First-principles data

## NaMn3V4O12 in C2/m
r2SCAN+U results
partial DOS of Mn 3d states at EF per eV and Mn atom: 0.027
partial DOS of V 3d states at EF per eV and V atom: 0.35
partial DOS of O 2p states at EF per eV and O atom: 0.043

## AgSb4Se7 in P-3m1
r2SCAN+rVV10 results
partial DOS of Ag 4d states at EF per eV and Ag atom: 0.26
partial DOS of Sb 5s states at EF per eV and Sb atom: 0.14
partial DOS of Sb 5p states at EF per eV and Sb atom: 0.039
partial DOS of Se 4p states at EF per eV and Se atom: 0.36

## FeRuAl2 in P2/m
DFT-r2SCAN results
partial DOS of Fe 3d states at EF per eV and Fe atom: 0.63
partial DOS of Ru 4d states at EF per eV and Ru atom: 0.41
partial DOS of Al 3p states at EF per eV and Al atom: 0.12

## ZnCoSc2C in P4/mmm
DFT-r2SCAN results
partial DOS of Sc 3d states at EF per eV and Sc atom: 0.56
partial DOS of Co 3d states at EF per eV and Co atom: 0.70
partial DOS of Zn 3d states at EF per eV and Zn atom: 0.009
partial DOS of C 2p states at EF per eV and C atom: 0.12

## FeMgLa4 in F-43m
DFT-r2SCAN results
partial DOS of La 5d states at EF per eV and La atom: 1.06
partial DOS of La 4f states at EF per eV and La atom: 0.098
partial DOS of Fe 3d states at EF per eV and Fe atom: 0.87

## Y3La4SrTe8 in R-3m
r2SCAN+rVV10 results
partial DOS of Sr 4d states at EF per eV and Sr atom: 0.34
partial DOS of La 5d states at EF per eV and La atom: 1.05
partial DOS of La 4f states at EF per eV and La atom: 0.24
partial DOS of Y 4d states at EF per eV and Y atom: 0.87
partial DOS of Te 5s states at EF per eV and Te atom: 0.006
partial DOS of Te 5p states at EF per eV and Te atom: 0.075

## PtCuSbS2 in Cmc21
DFT-r2SCAN results
partial DOS of Cu 3d states at EF per eV and Cu atom: 0.077
partial DOS of Pt 5d states at EF per eV and Pt atom: 0.055
partial DOS of Sb 5s states at EF per eV and Sb atom: 0.019
partial DOS of Sb 5p states at EF per eV and Sb atom: 0.023
partial DOS of S 3p states at EF per eV and S atom: 0.067

## Ga3Sc3Si in Imm2
DFT-r2SCAN results
partial DOS of Sc 3d states at EF per eV and Sc atom: 0.92
partial DOS of Ga 4s states at EF per eV and Ga atom: 0.019
partial DOS of Ga 4p states at EF per eV and Ga atom: 0.22
partial DOS of Si 3p states at EF per eV and Si atom: 0.13

## Ba4LaTa3O12 in Im-3m
DFT-r2SCAN results
partial DOS of Ba 5d states at EF per eV and Ba atom: 0.096
partial DOS of La 5d states at EF per eV and La atom: 0.37
partial DOS of La 4f states at EF per eV and La atom: 0.045
partial DOS of Ta 5d states at EF per eV and Ta atom: 1.38
partial DOS of O 2p states at EF per eV and O atom: 0.051

## Pt4HfCa2Si3 in P-4m2
DFT-r2SCAN results
partial DOS of Ca 3d states at EF per eV and Ca atom: 0.38
partial DOS of Hf 5d states at EF per eV and Hf atom: 0.98
partial DOS of Pt 5d states at EF per eV and Pt atom: 0.39
partial DOS of Si 3p states at EF per eV and Si atom: 0.52

## InZnIr2 in P4/mmm
DFT-r2SCAN results
partial DOS of Ir 5d states at EF per eV and Ir atom: 0.35
partial DOS of Zn 3d states at EF per eV and Zn atom: 0.016
partial DOS of In 5s states at EF per eV and In atom: 0.011
partial DOS of In 5p states at EF per eV and In atom: 0.10

## AgFe2La5 in I4/mcm
DFT-r2SCAN results
partial DOS of La 5d states at EF per eV and La atom: 1.00
partial DOS of La 4f states at EF per eV and La atom: 0.11
partial DOS of Fe 3d states at EF per eV and Fe atom: 0.66
partial DOS of Ag 4d states at EF per eV and Ag atom: 0.040

## PdCeNaSe3 in P21/m
r2SCAN+rVV10 results
partial DOS of Ce 5d states at EF per eV and Ce atom: 0.070
partial DOS of Ce 4f states at EF per eV and Ce atom: 0.46
partial DOS of Pd 4d states at EF per eV and Pd atom: 0.60
partial DOS of Se 4p states at EF per eV and Se atom: 0.22

## BiSn3Mg6 in Cmc21
DFT-r2SCAN results
partial DOS of Sn 5s states at EF per eV and Sn atom: 0.020
partial DOS of Sn 5p states at EF per eV and Sn atom: 0.65
partial DOS of Bi 6s states at EF per eV and Bi atom: 0.010
partial DOS of Bi 6p states at EF per eV and Bi atom: 0.83

## mu-Fe7W6
DFT-r2SCAN results
partial DOS of W 5d states at EF per eV and W atom: 0.87
partial DOS of Fe 3d states at EF per eV and Fe atom: 0.80

## La2Pt4AgSb3 in P-4m2
DFT-r2SCAN results
partial DOS of La 5d states at EF per eV and La atom: 0.56
partial DOS of La 4f states at EF per eV and La atom: 0.097
partial DOS of Pt 5d states at EF per eV and Pt atom: 0.24
partial DOS of Ag 4d states at EF per eV and Ag atom: 0.049
partial DOS of Sb 5s states at EF per eV and Sb atom: 0.029
partial DOS of Sb 5p states at EF per eV and Sb atom: 0.29